Simulation summary

crystal  case  method  remark  E(0/-2) − EV, with EV of amorphous InGa₃Zn₂O₈ [eV]
O interstitial near the amorphous Al₂O₃/amorphous InGa₃Zn₂O₈ interface  5.8 Å into the amorphous InGa3Zn2O8 from interface 1, bonded to 1 O at charge +2, bonded to 1 Ga + 2 In + 1 Zn at charge -2  HISS  one site in one model; the defect moves or rebonds away from this site; its depth differs with its charge; the same calculation in HSE06 missed its lab check  2.20